Simulation summary

Q: What does r2SCAN+rVV10 give for I4/mmm Pt2Si(112) on Fm-3m Pt(100)?
A: The work of interfacial separation is 3.87 J/m^2, the shortest interatomic distance across the interface is 2.34 Å and the contact potential difference Φ(Pt2Si) − Φ(Pt) is -0.495 eV.

Task: estimate the HSE06+SOC result for the interface of Ga0.3125Al0.6875Sb with GaSb on InAs(001).
Answer: conduction band lineup (GaSb measured from Ga0.3125Al0.6875Sb) -0.386 eV, valence band lineup (Ga0.3125Al0.6875Sb measured from GaSb) -0.302 eV, calculated energy gap of Ga0.3125Al0.6875Sb 1.30 eV and calculated energy gap of GaSb 0.610 eV

Task: estimate the r2SCAN+rVV10 result for NdScO3 (001) (Pnma) on top of InP (110) (F-43m).
Answer: work of interfacial separation 1.38 J/m^2, shortest interatomic distance across the interface 2.15 Å and dipole potential step across the interface -1.48 eV

Q: What does r2SCAN+rVV10 give for F-43m TiNiSn(110) on F-43m InP(110)?
A: The work of interfacial separation is 2.56 J/m^2, the shortest interatomic distance across the interface is 2.21 Å and the dipole potential step across the interface is 0.0606 eV.